{"formula": "H2O adsorbed on bare Ru(10-10)", "case": "coverage 1.09 per nm², intact", "xc": "vdW-DF2", "shortest O(adsorbate)-Ru(surface) bond length [Å]": 2.38}
{"formula": "H2O adsorbed on bare RuO2(110)", "case": "coverage 0.85 per nm², intact", "xc": "r2SCAN+rVV10", "remark": "the slab's magnetism is unchecked; the slab's magnetism is probably much exaggerated", "shortest O(adsorbate)-Ru(surface) bond length [Å]": 2.16, "shortest O-H···O hydrogen bond length, from the adsorbate's H to the acceptor [Å]": 1.80, "maximum adsorption-induced O–H bond length change [Å]": 0.035}